BLYP predicts that Nb₄VRu intermetallic in P4/mmm, no. 123 has a density of states within about 0.2 eV of the Fermi energy of 0.918 states/eV per atom. HSE06 predicts that the (100) surface plane of hafnium titanium iridium oxide (Hf₂TiIrO₈) in Cmm2, no. 35 (10.0 Å thick) has a density of states within about 0.2 eV of the Fermi energy of 0.082 states/eV per atom, a spin polarization near EF of -100 % and a highest spin magnetic moment among all atomic sites of 0.943 μB. optPBE-vdW predicts that the (001) surface plane of Ti₅Mo intermetallic in P1̄, no. 2 (13.2 Å thick) has a density of states within about 0.2 eV of the Fermi energy of 1.560 states/eV per atom. MS0 gives the (100) surface plane of Co₄Ni intermetallic in C2/m, no. 12 (10.6 Å thick) a density of states within about 0.2 eV of the Fermi energy of 0.607 states/eV per atom, a spin polarization near EF of -52.95 % and a highest spin magnetic moment among all atomic sites of 1.904 μB. rev-vdW-DF2 predicts that the (112̄0) surface plane of strontium ruthenium germanide (SrRuGe₃) in P6₃/mmc, no. 194 (9.2 Å thick) has a density of states within about 0.2 eV of the Fermi energy of 0.550 states/eV per atom. HSE06 gives the (110) surface of Ti3FeRh2 in P4/mmm (6.2 Å film) (remark: doubtful) a density of states within about 0.2 eV of the Fermi energy of 0.602 states/eV per atom. PBEsol predicts that SrZnGa intermetallic in Imm2, no. 44 has a density of states within about 0.2 eV of the Fermi energy of 0.470 states/eV per atom, a modulus of rigidity (Hill average) of 30.64 GPa, an E_VRH of 75.08 GPa, a Poisson's ratio (Hill) of 0.225, a longitudinal acoustic velocity (polycrystalline average) of 3.989 km/s and a S-wave velocity of the polycrystalline material of 2.375 km/s. LDA predicts that a (11-20) film of Mg2YAs2 (about 11 Å thick (on the ordered crystal's own axes), with Cd for the outermost Mg) has a density of states within about 0.2 eV of the Fermi energy of 0.309 states/eV per atom. HSE12s predicts that the (010) surface of Ca3Mg2In3 in Immm (4.9 Å film) (remark: doubtful) has a density of states within about 0.2 eV of the Fermi energy of 0.344 states/eV per atom. PBEsol predicts that the (100) surface plane of PtAl₃ intermetallic in Pnma, no. 62 (10.2 Å thick) has a density of states within about 0.2 eV of the Fermi energy of 0.371 states/eV per atom. r2SCAN predicts that the (100) surface plane of Fe₃Ir intermetallic in Pmmn, no. 59 (8.0 Å thick) has a density of states within about 0.2 eV of the Fermi energy of 0.802 states/eV per atom, a spin polarization near EF of -52.60 % and a highest spin magnetic moment among all atomic sites of 3.200 μB. r2SCAN gives the (001) surface plane of zirconium titanium germanide (ZrTiGe) in I4/mmm, no. 139 (22.3 Å thick) a density of states within about 0.2 eV of the Fermi energy of 0.999 states/eV per atom. HSE06 gives a (0001) slab of copper silicide (Cu₃Si) (thickness ≈ 8 Å) a density of states within about 0.2 eV of the Fermi energy of 0.196 states/eV per atom. r2SCAN gives the (100) surface of Sc4TiO4Se4 in C2/m (13.1 Å film) a density of states within about 0.2 eV of the Fermi energy of 0.121 states/eV per atom. r2SCAN gives the (100) surface plane of zirconium sulfide (ZrS) in P4/nmm, no. 129 (8.9 Å thick) a density of states within about 0.2 eV of the Fermi energy of 0.617 states/eV per atom. TASK gives YBiSe in P4/nmm (remark: doubtful) a density of states within about 0.2 eV of the Fermi energy of 0.010 states/eV per atom. HSE12s gives the (110) surface plane of Rh₈Pt intermetallic in I4/mmm, no. 139 (11.4 Å thick) a density of states within about 0.2 eV of the Fermi energy of 0.929 states/eV per atom. PBEsol predicts that the (100) surface plane of SrTiIr intermetallic in P4/nmm, no. 129 (6.4 Å thick) has a density of states within about 0.2 eV of the Fermi energy of 1.325 states/eV per atom. HISS predicts that Mn₂Fe₅Co intermetallic in P3m1, no. 156 has a density of states within about 0.2 eV of the Fermi energy of 0.461 states/eV per atom. PBEsol predicts that the (112̄0) surface plane of LaAg₂Zn intermetallic in R3̄m, no. 166 (4.6 Å thick) has a density of states within about 0.2 eV of the Fermi energy of 0.972 states/eV per atom. r2SCAN predicts that the (110) surface plane of MgPtCuIn intermetallic in F4̄3m, no. 216 (9.0 Å thick) (remark: doubtful) has a density of states within about 0.2 eV of the Fermi energy of 0.272 states/eV per atom. r2SCAN+rVV10 gives the (100) surface plane of Mn₂Hg₅ intermetallic in P4/mbm, no. 127 (4.9 Å thick) a density of states within about 0.2 eV of the Fermi energy of 0.449 states/eV per atom and a highest spin magnetic moment among all atomic sites of 4.358 μB. rVV10 gives a sheet of MnPdTe2 in R3m (3 layers) a density of states within about 0.2 eV of the Fermi energy of 0.481 states/eV per atom, a spin polarization near EF of 32.87 % and a highest spin magnetic moment among all atomic sites of 3.727 μB. HISS predicts that the (112̄0) surface plane of BaPtZn intermetallic in P6̄m2, no. 187 (13.2 Å thick) (remark: doubtful) has a density of states within about 0.2 eV of the Fermi energy of 0.323 states/eV per atom. AM05 gives the (101̄0) surface plane of Ti₃In₃Al₂ intermetallic in P6̄2m, no. 189 (6.4 Å thick) a density of states within about 0.2 eV of the Fermi energy of 0.925 states/eV per atom. HSE06 predicts that the (110) surface of HfTiCu in P4/nmm (10.8 Å film) has a density of states within about 0.2 eV of the Fermi energy of 0.718 states/eV per atom. BLYP gives the (001) surface plane of niobium nickel arsenide (NbNiAs) in Pnma, no. 62 (7.2 Å thick) a density of states within about 0.2 eV of the Fermi energy of 0.604 states/eV per atom. MS0 predicts that the (110) surface plane of zirconium tantalum carbide (Zr₄Ta₂C₅) in C2/m, no. 12 (9.3 Å thick) has a density of states within about 0.2 eV of the Fermi energy of 0.481 states/eV per atom. HISS predicts that the (10-10) surface of Y4PdAg2Ga in R-3m (4.3 Å film) has a density of states within about 0.2 eV of the Fermi energy of 0.786 states/eV per atom. PBEsol predicts that the (100) surface plane of Ni₂Cu intermetallic in C2/c, no. 15 (9.5 Å thick) has a density of states within about 0.2 eV of the Fermi energy of 1.637 states/eV per atom, a spin polarization near EF of -75.57 % and a highest spin magnetic moment among all atomic sites of 0.589 μB. TASK gives the (101) surface plane of Rb₂TcCl₂Br₄ in I4/mmm, no. 139 (17.5 Å thick) a density of states within about 0.2 eV of the Fermi energy of 1.522 states/eV per atom. AM05 predicts that the (001) surface plane of NiCu₈ intermetallic in I4/mmm, no. 139 (7.1 Å thick) (remark: doubtful) has a density of states within about 0.2 eV of the Fermi energy of 0.365 states/eV per atom.